compound & space group & theory & result \\
\hline
Y2TeS2 & No. 164 & Boltzmann equation in r²SCAN+rVV10 & Wigner coherence term as a fraction of the total lattice thermal conductivity at room temperature (r2SCAN, Boltzmann transport) 3.00 %; max/min LTC anisotropy at room temperature (DFT-r2SCAN + BTE) 1.23; lattice thermal conductivity along the least conductive direction at room temperature (BTE, r2SCAN) 3.10 W/(m·K); average phonon broadening relative to mode frequency at room temperature from the BTE with the r2SCAN functional 1.90 %; average lattice thermal conductivity at room temperature (r2SCAN+rVV10) 3.33 W/(m·K) \\
PtGeTe & No. 198 & Boltzmann equation in r²SCAN & Wigner coherence term as a fraction of the total lattice thermal conductivity at room temperature (r2SCAN, Boltzmann transport) 0.46 %; max/min LTC anisotropy at room temperature (DFT-r2SCAN + BTE) 1.00; lattice thermal conductivity along the least conductive direction at room temperature (BTE, r2SCAN) 14.55 W/(m·K); average phonon broadening relative to mode frequency at room temperature from the BTE with the r2SCAN functional 0.31 %; isotropic average of the lattice thermal conductivity tensor at room temperature (Boltzmann transport, r2SCAN meta-GGA) 14.55 W/(m·K) \\
TaFeLaCaO6 & No. 7 & Boltzmann equation in r²SCAN & Wigner coherence term as a fraction of the total lattice thermal conductivity at room temperature (r2SCAN, Boltzmann transport) 19.00 %; average phonon broadening relative to mode frequency at room temperature from the BTE with the r2SCAN functional 3.10 % \\
chalcopyrite lithium indium ditelluride & - & Boltzmann equation in r²SCAN & Wigner coherence term as a fraction of the total lattice thermal conductivity at room temperature (r2SCAN, Boltzmann transport) 1.30 %; lattice thermal conductivity anisotropy κ_max/κ_min at room temperature (r2SCAN) 1.37; lattice thermal conductivity along the least conductive direction at room temperature (r2SCAN) 4.62 W/(m·K); mean relative phonon linewidth at room temperature (r2SCAN) 1.3 %; isotropic average of the lattice thermal conductivity tensor at room temperature (Boltzmann transport, r2SCAN meta-GGA) 5.20 W/(m·K) \\
ordered ZnSnSb1.5As0.5 & No. 5 & Boltzmann equation in r²SCAN+rVV10 & Wigner coherence term as a fraction of the total lattice thermal conductivity at room temperature (r2SCAN, Boltzmann transport) 0.81 %; max/min LTC anisotropy at room temperature (DFT-r2SCAN + BTE) 1.01; lattice thermal conductivity along the least conductive direction at room temperature (BTE, r2SCAN) 10.88 W/(m·K); average phonon broadening relative to mode frequency at room temperature from the BTE with the r2SCAN functional 1.13 %; average lattice thermal conductivity at room temperature (r2SCAN+rVV10) 10.95 W/(m·K) \\
GaLa2N3 & No. 15 & Boltzmann equation in r²SCAN & Wigner coherence term as a fraction of the total lattice thermal conductivity at room temperature (r2SCAN, Boltzmann transport) 16.03 %; max/min LTC anisotropy at room temperature (DFT-r2SCAN + BTE) 1.06; lattice thermal conductivity along the least conductive direction at room temperature (r2SCAN) 2.65 W/(m·K); average phonon broadening relative to mode frequency at room temperature from the BTE with the r2SCAN functional 2.83 %; isotropic average of the lattice thermal conductivity tensor at room temperature (Boltzmann transport, r2SCAN meta-GGA) 2.73 W/(m·K) \\
LaCa2NaF8 & No. 139 & Boltzmann equation in r²SCAN & Wigner coherence term as a fraction of the total lattice thermal conductivity at room temperature (r2SCAN, Boltzmann transport) 17.00 %; max/min LTC anisotropy at room temperature (DFT-r2SCAN + BTE) 1.03; lattice thermal conductivity along the least conductive direction at room temperature (BTE, r2SCAN) 3.24 W/(m·K); average phonon broadening relative to mode frequency at room temperature from the BTE with the r2SCAN functional 4.60 %; mean phonon thermal conductivity at room temperature calculated with the r2SCAN functional 3.31 W/(m·K) \\
ScNdCl3 & No. 12 & Boltzmann equation in r²SCAN+rVV10 & Wigner coherence term as a fraction of the total lattice thermal conductivity at room temperature (r2SCAN, Boltzmann transport) 2.42 %; max/min LTC anisotropy at room temperature (DFT-r2SCAN + BTE) 6.27; lattice thermal conductivity along the least conductive direction at room temperature (BTE, r2SCAN) 1.22 W/(m·K); average phonon broadening relative to mode frequency at room temperature from the BTE with the r2SCAN functional 1.43 %; average lattice thermal conductivity at room temperature (r2SCAN+rVV10) 4.2 W/(m·K) \\
Ag2BeSiS4 & I-4 & Boltzmann equation in r²SCAN & Wigner coherence term as a fraction of the total lattice thermal conductivity at room temperature (r2SCAN, Boltzmann transport) 13.74 %; lattice thermal conductivity anisotropy κ_max/κ_min at room temperature (r2SCAN) 1.24; lattice thermal conductivity along the least conductive direction at room temperature (r2SCAN) 1.21 W/(m·K); mean relative phonon linewidth at room temperature (r2SCAN) 3.7 %; isotropic average of the lattice thermal conductivity tensor at room temperature (Boltzmann transport, r2SCAN meta-GGA) 1.40 W/(m·K) \\
PtNa2Se2 & No. 36 & Boltzmann equation in r²SCAN+rVV10 & Wigner coherence term as a fraction of the total lattice thermal conductivity at room temperature (r2SCAN, Boltzmann transport) 7.00 %; max/min LTC anisotropy at room temperature (DFT-r2SCAN + BTE) 5.93; lattice thermal conductivity along the least conductive direction at room temperature (BTE, r2SCAN) 0.81 W/(m·K); average phonon broadening relative to mode frequency at room temperature from the BTE with the r2SCAN functional 3.50 %; average lattice thermal conductivity at room temperature (r2SCAN+rVV10) 2.2 W/(m·K) \\
As2O5 (diarsenic pentoxide) & No. 19 & Boltzmann equation in r²SCAN+rVV10 & Wigner coherence term as a fraction of the total lattice thermal conductivity at room temperature (r2SCAN, Boltzmann transport) 7.85 %; max/min LTC anisotropy at room temperature (DFT-r2SCAN + BTE) 3.88; lattice thermal conductivity along the least conductive direction at room temperature (BTE, r2SCAN) 2.43 W/(m·K); mean relative phonon linewidth at room temperature (dispersion-corrected r2SCAN) 1.5 %; average lattice thermal conductivity at room temperature (r2SCAN+rVV10) 5.06 W/(m·K) \\
clinoenstatite-type magnesium metagermanate & - & Boltzmann equation in r²SCAN & Wigner coherence term as a fraction of the total lattice thermal conductivity at room temperature (r2SCAN, Boltzmann transport) 4.00 %; max/min LTC anisotropy at room temperature (DFT-r2SCAN + BTE) 1.83; lattice thermal conductivity along the least conductive direction at room temperature (BTE, r2SCAN) 9.86 W/(m·K); average phonon broadening relative to mode frequency at room temperature from the BTE with the r2SCAN functional 1.10 %; isotropic average of the lattice thermal conductivity tensor at room temperature (Boltzmann transport, r2SCAN meta-GGA) 12.72 W/(m·K) \\